Calculated properties

wurtzite AlN in P63mc, Be on Al's site next to Mg on Al's site, charge 0, spin 1, about C1 symmetry, nucleus: Be with 3 N at 1.68 to 1.70 Å, part of the defect, 2.58 Å from the atom with the most spin by DD-PBE0 on HSE06 geometries => isotropic hyperfine coupling constant for ⁹Be 3.42 MHz, ⁹Be anisotropic hyperfine parameter b (A∥ = a + 2b) -0.43 MHz, quadrupole interaction constant eQV_zz/h for ⁹Be 2.03 MHz, net spin within the atom's Voronoi cell 0.005 electrons